Computed values

Within ωB97M-V/SMD//B3LYP-D4, the first transition state in the aqueous cleavage of the Si-N bond of Si(NH2)2F-NHSiH3 (a cluster model of silicon nitride) by HF2⁻ with NH4⁺ (3 further explicit waters, etchant at 1 mol/L, its parts already together, associative path; at this point: Si-F forms) is found to have a WBI of the forming Si–F bond of 0.12.